DFT results

formula; symmetry; case; functional; remark; ionization energy [eV]
ordered InTe0.5Se0.5; R3m, no. 160; 2D form, 1 layer; revPBE+D3; doubtful; 5.06